DFT results

α'-distrontium silicate, (011) slab; DFT (r2SCAN); surface energy: 0.94 J m⁻²
BiTiRuO6 (space group P312), (10-11) surface; DFT (r2SCAN); surface energy: 0.78 J m⁻²
CuInHfS$_4$ (space group Imma, No. 74), (121) slab; r²SCAN+rVV10; surface energy: 0.72 J m⁻²
VCo3Si6 (space group P-4c2), (101) surface, no spin; DFT (r2SCAN) (remark: perhaps lowered by a distortion); surface energy: 1.30 J m⁻²
CrSCl (space group Pmmn), (001) surface; r²SCAN+rVV10; surface energy: 0.13 J m⁻²
BeGa$_2$Se$_4$ (space group I$\bar{4}$2m, No. 121), (102) slab; r²SCAN+rVV10; surface energy: 0.65 J m⁻²
Pd4Hg3Cd (space group I4/mmm), (114) surface; DFT (r2SCAN); surface energy: 0.92 J m⁻²
CaMgGe$_3$ (space group Pm$\bar{3}$n, No. 223), (111) slab; DFT (r2SCAN); surface energy: 0.45 J m⁻²
Cu3Au-type Ni$_3$Pt, (211) slab; DFT (r2SCAN); surface energy: 2.23 J m⁻²
Y$_7$Ga$_{16}$Sb (space group Cm, No. 8), (111) slab, terminated at a different atomic plane; DFT (r2SCAN); surface energy: 0.92 J m⁻²
LiBiCuSbS$_4$ (space group Pmn2$_1$, No. 31), (103) slab; r²SCAN+D4; surface energy: 0.44 J m⁻²
BiCuOS (bismuth copper oxysulfide) (space group P4/nmm, No. 129), (103) slab; DFT (r2SCAN) (remark: may be polar); surface energy: 0.63 J m⁻²